Computed values

Ti3Sb (Pm-3n) was studied in r²SCAN, where its formation energy from the elements equals -0.44 eV/atom.
Within r2SCAN+rVV10, CaSb2Te4 (R-3m) is found to have a formation energy from the elements of -0.60 eV/atom.
Within r²SCAN, La2BN3 (P21/c) is found to have a formation energy from the elements of -1.46 eV/atom.
Within r2SCAN+rVV10, Ca2AsI (R-3m) is found to have a formation energy from the elements of -1.65 eV/atom.